Compound & Symmetry & System & Functional & Remark & Electrical resistivity as a 5 nm thin film at 295 K [micro-ohm cm] & Electrical resistivity as a 10 nm thin film at 295 K [micro-ohm cm] & Electrical resistivity as a 20 nm thin film at 295 K [micro-ohm cm] \\
\hline
PdLi & P$\bar{6}$m2 & (11-20) top surface, current in that plane and perpendicular to [0001], single crystal with fully diffuse surfaces & r2SCAN + a Boltzmann size-effect model & not checked against measurements; its bulk resistivity comes from a calculation that missed its lab check & 15.7 & 9.03 & 5.56 \\